CdAg$_{3}$KC$_{6}$N$_{6}$ [P312], under biaxial strain of +1.5% in the (0001) plane / PBEsol / electron band mass: 0.53 m_0
BiAgCs$_{2}$Br$_{6}$ [Fm$\bar{3}$m], ε$_{biax}$ = +2.4% in the (001) plane, all other strains zero / PBEsol / electron band mass: 0.28 m_0
LiKRbSb [P$\bar{6}$m2] / revTPSS / electron band mass: 0.16 m_0
AlIn$_{3}$GaN$_{5}$ [Imm2] / r2SCAN / electron band mass: 0.10 m_0
RhNaS$_{2}$ [R3m] / BEEF-vdW / electron band mass: 0.37 m_0
Mg2SnSiN4 [Ama2] / AK13 / electron band mass: 0.28 m_0
Tl2MnF6 [P-3m1] / PBEsol (remark: doubtful) / electron band mass: 4.64 m_0
As$_{2}$OS$_{2}$ [P4/nmm] / HISS (remark: doubtful: the gap is so narrow that the bands may be inverted) / electron band mass: 0.03 m_0